DFT results

Compound; Space group; Method; Density of states N(E) averaged over approximately EF ± 0.2 eV [states/eV per atom]
PtAu2; C2/m; HSEsol; 0.335